DFT results

| Crystal | Case | Functional | Remark | Result |
|---|---|---|---|---|
| W(NtBu)2(NMe2)2 adsorbed on Ru(0001), with a quarter layer of O in hcp hollows (2×2) | molecular adsorption, coverage 0.57 nm⁻² | rev-vdW-DF2 | not checked against measurements | adsorption energy (negative if bound) -2.59 eV |
| AlEt3 adsorbed on α-cristobalite SiO2(101) with 4.9 Si-CH3 per nm² | molecular adsorption, coverage 0.61 nm⁻² | RPBE-D3//r²SCAN+rVV10 | not checked against measurements; counts from the monomer, though the vapour can be largely dimers | adsorption energy (negative if bound) -0.61 eV |
| CH3CH2I/Pt(111) adsorption system | - | optB88-vdW//rev-vdW-DF2 | the same calculation in rev-vdW-DF2 missed its lab check | adsorption energy (negative if bound) -1.19 eV; formation energy (against CH4(g), HI(g) and H2(g)) 0.01 eV |
| SiH3(NMe2) adsorbed on Si(100)-(2×1), with one H on each dimer atom | molecular adsorption, coverage 0.85 nm⁻² | RPBE-D3//r²SCAN+rVV10 | not checked against measurements | adsorption energy (negative if bound) -0.33 eV |
| SiH4 on Ir(111) in the presence of preadsorbed acac (3.1 ligands/nm²) | 1.61 nm² cell, acac: acetylacetonate | RPBE//rev-vdW-DF2 | the same calculation in rev-vdW-DF2 missed its lab check on clean surfaces; a pose with a barely broken bond is lower; an adsorbed state may be short-lived; it may split as it lands; the layer has a lower arrangement that the search missed; the search may have missed a lower arrangement of the layer | adsorption energy (negative if bound) 0.18 eV |
| H2S on InP(100)-(2×2) whose top layer is P dimers, each capped by one H | molecular adsorption, coverage 0.72 nm⁻² | r²SCAN+rVV10 | not checked against measurements | adsorption energy (negative if bound) -0.38 eV |
| N2 adsorbed on the fluorinated m-HfO2(-111) surface with a surface F density of 18.3 nm⁻² | molecular adsorption, coverage 0.76 nm⁻² | HSE06-D3//r²SCAN+rVV10 | not checked against measurements; the surface is metastable, as it has a lower form | adsorption energy (negative if bound) -0.21 eV |
| SF6/β-Ga2O3(010) adsorption system, bare surface | molecular adsorption, coverage 0.73 nm⁻² | HSE06-D3//r²SCAN+rVV10 | not checked against measurements; the surface is metastable, as it has a lower form | adsorption energy (negative if bound) -0.35 eV |
| SiH4 adsorbed on GaAs(100)-(2×2), ending in As-S pairs | molecular adsorption, coverage 0.78 nm⁻² | rev-vdW-DF2//r²SCAN+rVV10 | not checked against measurements | adsorption energy (negative if bound) -0.28 eV |
| Co2(CO)8 adsorbed on the clean Si-Co-Si-terminated CoSi2(111) surface | molecular adsorption, coverage 0.91 nm⁻² | r²SCAN+rVV10 | not checked against measurements; at best metastable, as a reacted form is lower in r2SCAN+rVV10 | adsorption energy (negative if bound) -1.20 eV |
| W(NtBu)2(NMe2)2 adsorbed on β-Si3N4(0001) with 6.0 F and 6.0 NH per nm² | molecular adsorption, coverage 0.67 nm⁻² | ωB97M-V//r²SCAN+rVV10 | not checked against measurements | adsorption energy (negative if bound) -0.84 eV |
| SiH3(NiPr2)/AlN(0001) with NH2 and NH3 on the top-layer Al atoms in a 3:1 ratio | molecular adsorption, coverage 1.00 nm⁻² | HSE06-D3//r²SCAN+rVV10 | not checked against measurements; the slab has an unscreened polarization field | adsorption energy (negative if bound) -0.56 eV |
| CF3CH2OH adsorbate on the clean (111) surface of copper | molecular adsorption, coverage 1.14 nm⁻² | r²SCAN+rVV10 | this method missed its lab check | adsorption energy (negative if bound) -0.50 eV |
| BH3 adsorbed on bare NiSi(010), in the setting Pnma, whose b is the shortest axis | coverage 0.89 per nm², intact | r²SCAN+rVV10 | not checked against measurements; the thin slab distorts; counts from the monomer, though the vapour can be largely dimers; the surface is metastable, as it has a lower form | adsorption energy (negative if bound) -2.05 eV |
| CH2NH on Si-terminated tetragonal WSi2(112) | - | rev-vdW-DF2 | this method missed its lab check | adsorption energy (negative if bound) -1.84 eV; formation energy (against CH4(g), NH3(g) and H2(g)) 0.57 eV |
| acetic acid adsorbed on bare bixbyite In2O3(111) | molecular adsorption, coverage 0.56 nm⁻² | HSE06-D3//r²SCAN+rVV10 | at best metastable, as a reacted form is lower in r2SCAN+rVV10 | adsorption energy (negative if bound) -1.10 eV |
| AlF3 adsorbate on a hydroxylated α-Al2O3(0001) surface with a bridging OH coverage of 15.3 per nm² | molecular adsorption, coverage 0.73 nm⁻² | HSE06-D3//r²SCAN+rVV10 | not checked against measurements; counts from the monomer, though the vapour can be largely dimers | adsorption energy (negative if bound) -2.86 eV |
| MoOBr4/Mo(321) adsorption system | - | rev-vdW-DF2 | this method missed its lab check; some starts fell apart, so it may be short-lived | adsorption energy (negative if bound) -6.60 eV; formation energy (against Mo(s), HBr(g), H2O(g) and H2(g)) -7.64 eV |
| Ni(acac)2 adsorbed on Si-terminated NiSi2(111) | acac: acetylacetonate | optB88-vdW//rev-vdW-DF2 | the same calculation in rev-vdW-DF2 missed its lab check | adsorption energy (negative if bound) -1.97 eV; formation energy (against Ni(s), CH4(g), H2O(g) and H2(g)) 8.82 eV |
| surface-bound MoOCl on silicon-terminated Mo3Si(110) | - | optB88-vdW//rev-vdW-DF2 | the same calculation in rev-vdW-DF2 missed its lab check | adsorption energy (negative if bound) -5.09 eV; formation energy (against Mo(s), HCl(g), H2O(g) and H2(g)) -1.92 eV |
| N2H4 adsorbed on TiN(111), with a full layer of NH in the places of the next N | coverage 1.08 per nm², intact | r²SCAN+rVV10 | not checked against measurements; an idealized termination | adsorption energy (negative if bound) -0.38 eV |
| SiO on Si-terminated MnP-type RhSi(011), axes b < a < c | - | optB88-vdW//rev-vdW-DF2 | the same calculation in rev-vdW-DF2 missed its lab check | adsorption energy (negative if bound) -2.93 eV; formation energy (against H2O(g), SiH4(g) and H2(g)) -1.70 eV |
| AlH2(N(CH3)2) adsorbed on Al-terminated RuAl(100) | - | RPBE//rev-vdW-DF2 | the same calculation in rev-vdW-DF2 missed its lab check | adsorption energy (negative if bound) -1.81 eV; formation energy (against Al(s), CH4(g), NH3(g) and H2(g)) 0.95 eV |
| BuNH2 adsorbed on hydroxylated monoclinic ZrO2(-111), with 4.5 bridging OH per nm² | coverage 0.75 per nm², intact | RPBE-D3//r²SCAN+rVV10 | not checked against measurements; a bond of the surface opens | adsorption energy (negative if bound) -1.52 eV |